Simulation summary

[hybrid DFT (HSE06)] RhPdNiAl [F-43m], neutral Ni-on-Pd antisite, 32-atom cell (remark: doubtful: the run may have ended in a false, metastable or unconverged electronic or spin state): electronic DOS in a window of about ±0.4 eV centered on the Fermi energy = 0.230 states/eV per atom, spin polarization near EF = -25.86 %, total spin moment per cell = 10.04 μ_B, maximum local spin moment = 1.355 μ_B
[DFT (r2SCAN)] (10-11) Ru2Pt3 surface [R-3m], 9.4 Å film: electronic DOS in a window of about ±0.2 eV centered on the Fermi energy = 1.268 states/eV per atom
[hybrid DFT (HSE06)] Sr2MgIn7 [P-4m2], neutral Ar interstitial, 30-atom cell: electronic DOS in a window of about ±0.4 eV centered on the Fermi energy = 0.225 states/eV per atom
[DFT (r2SCAN)] Y2Ir4GeSi3 [P-4m2], neutral missing Ir atom (site 1 of 3), 30-atom cell: electronic DOS in a window of about ±0.4 eV centered on the Fermi energy = 0.460 states/eV per atom